First-principles data

α-cristobalite SiO2(101) with a single-silanol density of 4.9 nm⁻², band of the O-H stretch of hydrogen-bonded OH bonded to Si (one mode per cell) at the reacting site after the step O-H* + Hf(NEtMe)4 → O-Hf(NEtMe)3* + HNEtMe, cell area 1.6 nm²; r²SCAN+rVV10 (remark: such values missed their lab check in r2SCAN+rVV10; the product may have lower forms); harmonic frequency ω 2641 1/cm; ω_harm (D in place of H) 1944 1/cm
aqueous-phase acidic hydrolysis of the silicon–nitrogen bond by H3O⁺ in silicon nitride modeled as the Si(OH)3-NHSi(OH)3 cluster, 3 additional explicit H₂O, etchant at 1 mol L⁻¹, associative reaction path; r²SCAN-D4/SMD//B3LYP-D4 (remark: this method missed its lab check); Gibbs free energy of association of the separated reactants into the reactant complex at 25 °C 13.0 kJ/mol; G_rel of the 1st TS (forming Si–O bond, 25 °C, zero at separated reactants) 37.2 kJ/mol; relative Gibbs energy of the intermediate adduct (25 °C, separated reactants taken as zero) 22.2 kJ/mol; Gibbs energy of the Si–N cleavage/H-transfer transition state TS2 at 25 °C relative to the reactants at infinite separation 25.1 kJ/mol; Gibbs free energy of the product complex relative to the separated reactants at 25 °C -47.1 kJ/mol